Q: What does r2SCAN give for a neutral native Cl interstitial in trigonal RbGeVCl₆ [P312] (27-atom supercell)?
A: The max. displacement of host atoms is 0.873 Å.